DFT results

formula & case & theory & remark & point-charge polarization with formal ionic charges [μC cm⁻²] \\
\hline
Na/Ta co-doped CaTiO$_{3}$ perovskite (4 Na replacing Ca and 4 Ta replacing Ti per 8 f.u.) & single SQS, zero stress, space group P1, pseudocubic axes with a ≤ b ≤ c & DFT-PBEsol & not checked against measurements; the perovskite cell's tilts and polarity may come from its cation order; the cell is polar, so this may be a frozen ferroelectric's response; includes local shifts around the defects & 9.2 \\